AgVF6 (C2/m), +1% uniaxial strain along [010] | DFT (PBEsol) | lowest optical phonon frequency at Γ (imaginary shown as negative) -33.86 cm^-1
CaZn2GaSi (I4mm), on the lattice of SrZn2GaSi | PET-OMat-S (machine-learned potential) | lowest optical phonon frequency at Γ (imaginary shown as negative) 65.97 cm^-1
Sn5GeSi3C (Cm), -4.5% biaxial strain in the (001) plane | DFT (r2SCAN) | lowest optical phonon frequency at Γ (imaginary shown as negative) 49.12 cm^-1
Ga3PAsSb (P3m1) | DFT (PBEsol) | lowest optical phonon frequency at Γ (imaginary shown as negative) 34.29 cm^-1
vanadium diboride (VB2) (P63/mmc) | hybrid DFT (HSE06) | lowest optical phonon frequency at Γ (imaginary shown as negative) 159.3 cm^-1
VWPt6 (P-6m2) | DFT (PBEsol) | lowest optical phonon frequency at Γ (imaginary shown as negative) 65.98 cm^-1 | basal-plane ρ_e-ph at 300 K 16.74 μΩ·cm | ρ_c (phonon-limited, 300 K) 43.69 μΩ·cm | e-ph coupling constant 0.196 | mean free path of electrons at 300 K 9.106 nm
RbKAuAs (P21/m) | DFT (PBEsol) | lowest optical phonon frequency at Γ (imaginary shown as negative) 43.57 cm^-1
BaRh2GeAs (I4mm), +3% biaxial strain in the (001) plane | hybrid DFT (HSE06) | lowest optical phonon frequency at Γ (imaginary shown as negative) 76.82 cm^-1
3R-NbS2 (R3m), +1% biaxial strain in the (0001) plane | rVV10 | lowest optical phonon frequency at Γ (imaginary shown as negative) 198.0 cm^-1
Al5P2AsSb2 (R3m) | PET-OMat-S (machine-learned potential) | lowest optical phonon frequency at Γ (imaginary shown as negative) 39.68 cm^-1
orthorhombic Ag3Sn, +2% biaxial strain in the (001) plane, other dimensions held | MACE-MPA-0 (machine-learned potential) | lowest optical phonon frequency at Γ (imaginary shown as negative) 47.28 cm^-1
Al3Ga2PAs4 (Imm2), at 1 GPa | DFT (r2SCAN) | lowest optical phonon frequency at Γ (imaginary shown as negative) 70.88 cm^-1